Computed values

Q: What does r2SCAN+rVV10 give for Tl2AgSnTe4 (space group C2, #5)?
A: The enthalpy of formation is -0.20 eV atom⁻¹.